compound & system & theory & remark & a$_{iso}$(²⁷Al) [MHz] & axial part b of the aluminum-27 hyperfine interaction (A∥ = A$_{iso}$ + 2b) [MHz] \\
\hline
alpha-Al$_{2}$O$_{3}$ & substitutional Si on the Al site next to substitutional Ge on the Al site, charge -1, spin 1/2, about C3 symmetry, nucleus: Al with 6 O at 1.84 to 2.01 Å, 4.47 Å from the atom with the most spin, mean of 3 alike & DD-PBE0 on HSE06 geometries & this charge is never the stable one; the isotropic part lacks core polarization & 4.74 & 0.55 \\